CdIn4P4S (space group R3m), at 600 K by r²SCAN+rVV10 => wavenumber below which vibrational modes carry 50% of the heat current 45 cm^-1, wavenumber below which vibrational modes carry 90% of the heat current 92 cm^-1
potassium scandium phosphide K₃ScP₂ (space group Ibam), calculated at 300 K by r²SCAN+rVV10 => wavenumber below which vibrational modes carry 50% of the heat current 41 cm^-1, wavenumber below which vibrational modes carry 90% of the heat current 174 cm^-1
Ag2HfF6 (space group P-62m), at 300 K by r²SCAN => wavenumber below which vibrational modes carry 50% of the heat current 71 cm^-1, wavenumber below which vibrational modes carry 90% of the heat current 243 cm^-1
lanthanum bismuth sulfide LaBiS₃ (space group P2₁/m), calculated at 300 K by r²SCAN+rVV10 => wavenumber below which vibrational modes carry 50% of the heat current 38 cm^-1, wavenumber below which vibrational modes carry 90% of the heat current 131 cm^-1